Simulation summary

[PBE] MgCd3, (111) film, about 10 Å thick, with Pd for the outermost Cd: work function = 4.18 eV
[PBEsol] Ni₂GaSb (Pmn2₁): volume = 14.7 Å³/atom